Calculated properties

| crystal | space group | theory | result |
|---|---|---|---|
| Rb₂NaZnF₆ | Fm3̄m | SevenNet-0 (machine-learned potential) | VRH shear modulus G 17.50 GPa; polycrystalline Young's modulus (Hill) 45.42 GPa; C11 62.64 GPa; C12 24.86 GPa; C44 16.63 GPa; Hill-averaged Poisson ratio 0.298 |
| ZnZrO₃ | R3c | rigid-ion Morse (force field) | VRH shear modulus G 98.86 GPa; polycrystalline Young's modulus (Hill) 250.7 GPa; C11 308.8 GPa; C12 114.3 GPa; C13 123.2 GPa; C33 283.6 GPa |
| V₂W | I4/mmm | MACE-MPA-0 (machine-learned potential) | VRH shear modulus G 66.50 GPa; polycrystalline Young's modulus (Hill) 182.2 GPa; C11 377.4 GPa; C12 163.0 GPa; C13 168.9 GPa; C33 351.4 GPa |
| In₄NP₂Bi | Pmm2 | DFT-PBEsol | VRH shear modulus G 17.51 GPa; polycrystalline Young's modulus (Hill) 48.11 GPa; Hill-averaged Poisson ratio 0.373; longitudinal wave speed c_L in a polycrystal 3.756 km s⁻¹; polycrystalline shear wave velocity 1.688 km s⁻¹; Debye temperature (elastic) 193.5 K |
| KBC | P6̄m2 | PBEsol+D3(BJ) | VRH shear modulus G 105.8 GPa; polycrystalline Young's modulus (Hill) 250.6 GPa; C11 408.0 GPa; C12 71.09 GPa; C13 -0.04 GPa; C33 273.2 GPa |
| KRbZrClI₃Br₂ | P1 | DFT-PBEsol | VRH shear modulus G 4.51 GPa; polycrystalline Young's modulus (Hill) 11.72 GPa; highest zone-center phonon frequency of the computed cell 295.4 cm^-1; mixing energy relative to Rb₂ZrClI₃Br₂ and K₂ZrClI₃Br₂ in the Cm structure 0.197 meV atom⁻¹; Hill-averaged Poisson ratio 0.300; longitudinal wave speed c_L in a polycrystal 1.986 km s⁻¹ |
| Hg4SeTe3 | R3m | PET-OMAD-S (machine-learned potential) | VRH shear modulus G 11.50 GPa; polycrystalline Young's modulus (Hill) 31.64 GPa; C11 63.15 GPa; C12 34.96 GPa; C13 29.89 GPa; C33 67.28 GPa |
| BaCaPtO₃ | C2/m | MACE-MPA-0 (machine-learned potential) | VRH shear modulus G 45.15 GPa; polycrystalline Young's modulus (Hill) 117.5 GPa; Hill-averaged Poisson ratio 0.301; longitudinal wave speed c_L in a polycrystal 4.665 km s⁻¹; polycrystalline shear wave velocity 2.490 km s⁻¹; Debye temperature (elastic) 328.7 K |
| KLiAgVTe₄ | I4̄ | DFT-PBEsol | VRH shear modulus G 4.75 GPa; polycrystalline Young's modulus (Hill) 13.26 GPa; C11 41.13 GPa; C12 27.37 GPa; C13 17.91 GPa; C33 17.78 GPa |
| Ni₆Ga₄AlTl | I4/mmm | MACE-MPA-0 (machine-learned potential) | VRH shear modulus G 30.04 GPa; polycrystalline Young's modulus (Hill) 84.15 GPa; C11 208.8 GPa; C12 83.22 GPa; C13 131.9 GPa; C33 159.2 GPa |
| NaNbS₂ | P6₃/mmc | PET-OMAD-S (machine-learned potential) | VRH shear modulus G 47.22 GPa; polycrystalline Young's modulus (Hill) 117.6 GPa; C11 154.9 GPa; C12 58.05 GPa; C13 34.94 GPa; C33 134.0 GPa |
| Ga5AlP4As2 | P3m1 | GFN1-xTB (tight binding) | VRH shear modulus G 29.92 GPa; polycrystalline Young's modulus (Hill) 76.50 GPa; C11 88.88 GPa; C12 34.10 GPa; C13 34.81 GPa; C33 144.8 GPa |